## O6 Os1 Pt1 Sr1 (P312)
r2SCAN shifted to the HSE06 gap results
long-wavelength limit of the optical refractive index n∞: 2.70
high-frequency dielectric constant: 7.32
589 nm refractive index: 2.50
birefringence Δn at long wavelengths: 0.600
birefringence Δn at 589 nm: 0.658
energy at which direct absorption first reaches 1 per micrometre: 1.43 eV

## Ni3MnSe4 (P-43m)
r2SCAN results
net spin moment: 0.0 μB/atom